Compound & Space group & Case & Method & Remark & Energy of formation [eV] \\
\hline
MgYSc$_4$Se$_8$ & R3m & neutral Se vacancy defect (next to 4 Sc), supercell size: 28 atoms, reference: pure elements & r2SCAN meta-GGA & - & 4.84 \\
Pd$_6$AgBi & P4/mmm & neutral Bi interstitial, supercell size: 32 atoms, reference: pure elements & rev-vdW-DF2 & doubtful: it includes the strain energy of another functional's geometry & 4.71 \\
SrLaAuIn & F-43m & neutral antisite La on the In sublattice, supercell size: 32 atoms, reference: pure elements & r2SCAN meta-GGA & - & 2.19 \\
MoCuAl$_4$ & I4/mmm & neutral Cu vacancy defect, supercell size: 24 atoms, reference: pure elements & AM05 & doubtful: it includes the strain energy of another functional's geometry & 1.34 \\